Ru2InO6 (P-3m1) by r2SCAN => log moment slope with log volume 0.52, hydrostatic bulk modulus 128 GPa